{"formula": "Sc–Rb pair (neutral atoms, isolated)", "case": "lowest electronic state found, head-on collision, by centre-of-mass energy", "xc": "scalar-relativistic MP2", "remark": "not checked against measurements", "r_min at 1000 eV [Å]": 0.555}
{"formula": "Y–La pair (neutral atoms, isolated)", "case": "lowest electronic state found, head-on collision, by centre-of-mass energy", "xc": "scalar-relativistic LDA", "remark": "not checked against measurements", "r_min at 1 eV [Å]": 2.013, "r_min at 3 eV [Å]": 1.932, "r_min at 10 eV [Å]": 1.764, "r_min at 30 eV [Å]": 1.531, "r_min at 100 eV [Å]": 1.240, "r_min at 300 eV [Å]": 0.964}
{"formula": "Be–In pair (neutral atoms, isolated)", "case": "lowest electronic state found, head-on collision, by centre-of-mass energy", "xc": "scalar-relativistic PBE0", "remark": "not checked against measurements", "r_min at 1 eV [Å]": 1.893, "r_min at 3 eV [Å]": 1.679, "r_min at 10 eV [Å]": 1.371, "r_min at 30 eV [Å]": 1.077, "r_min at 100 eV [Å]": 0.797, "r_min at 300 eV [Å]": 0.576}
{"formula": "He–Cd pair (neutral atoms, isolated)", "case": "lowest electronic state found, head-on collision, by centre-of-mass energy", "xc": "scalar-relativistic PBE0", "remark": "not checked against measurements", "r_min at 1000 eV [Å]": 0.2784, "r_min at 3000 eV [Å]": 0.157}
{"formula": "C–Cr pair (neutral atoms, isolated)", "case": "lowest electronic state found, head-on collision, by centre-of-mass energy", "xc": "scalar-relativistic MP2", "remark": "not checked against measurements", "r_min at 1000 eV [Å]": 0.3304, "r_min at 3000 eV [Å]": 0.2033}
{"formula": "Cl–Sb pair (neutral atoms, isolated)", "case": "lowest electronic state found, head-on collision, by centre-of-mass energy", "xc": "scalar-relativistic Hartree-Fock", "remark": "not checked against measurements", "r_min at 1000 eV [Å]": 0.588, "r_min at 3000 eV [Å]": 0.3953}
{"formula": "H–Br pair (neutral atoms, isolated)", "case": "lowest electronic state found, head-on collision, by centre-of-mass energy", "xc": "scalar-relativistic MP2", "remark": "not checked against measurements", "r_min at 1 eV [Å]": 0.995, "r_min at 3 eV [Å]": 0.946, "r_min at 10 eV [Å]": 0.835, "r_min at 30 eV [Å]": 0.677, "r_min at 100 eV [Å]": 0.4679, "r_min at 300 eV [Å]": 0.2978}
{"formula": "an isolated pair of neutral Cr and Ag atoms", "case": "lowest electronic state found, head-on collision, by centre-of-mass energy", "xc": "scalar-relativistic PBE0", "remark": "not checked against measurements", "r_min at 1000 eV [Å]": 0.603, "r_min at 3000 eV [Å]": 0.4212}
{"formula": "H–Pd pair (neutral atoms, isolated)", "case": "lowest electronic state found, head-on collision, by centre-of-mass energy", "xc": "scalar-relativistic CCSD(T)", "remark": "not checked against measurements", "r_min at 1000 eV [Å]": 0.1922, "r_min at 3000 eV [Å]": 0.1032}
{"formula": "an isolated pair of neutral Fe and Rh atoms", "case": "lowest electronic state found, head-on collision, by centre-of-mass energy", "xc": "scalar-relativistic PBE0", "remark": "not checked against measurements", "r_min at 1 eV [Å]": 1.685, "r_min at 3 eV [Å]": 1.606, "r_min at 10 eV [Å]": 1.443, "r_min at 30 eV [Å]": 1.242, "r_min at 100 eV [Å]": 1.013, "r_min at 300 eV [Å]": 0.803}
{"formula": "an isolated pair of neutral Ar and Ge atoms", "case": "lowest electronic state found, head-on collision, by centre-of-mass energy", "xc": "scalar-relativistic CCSD(T)", "remark": "not checked against measurements", "r_min at 1 eV [Å]": 2.190, "r_min at 3 eV [Å]": 1.903, "r_min at 10 eV [Å]": 1.585, "r_min at 30 eV [Å]": 1.306, "r_min at 100 eV [Å]": 1.002, "r_min at 300 eV [Å]": 0.736}
{"formula": "S–W pair (neutral atoms, isolated)", "case": "lowest electronic state found, head-on collision, by centre-of-mass energy", "xc": "scalar-relativistic LDA", "remark": "not checked against measurements", "r_min at 1000 eV [Å]": 0.579, "r_min at 3000 eV [Å]": 0.4096}